Within PBEsol on HSE06 geometries, the model's 87 Si atoms bonded to four Si in the Si in a stack of SiO2-on-Si(001) system compressed by 1.5% along both in-plane axes (remark: atoms' shifts narrowly missed their lab check; one small model of the interface; the frozen core made Si's shifts 12% too large in test molecules) is found to have a mean Si 2p chemical shift (initial state) from the average binding energy in the bulk-like Si region of -0.03 eV, a min ΔE_B(Si 2p, initial state) relative to the Si interior mean of -0.49 eV and a highest initial-state silicon 2p binding energy minus the corresponding mean inside the Si of 0.18 eV.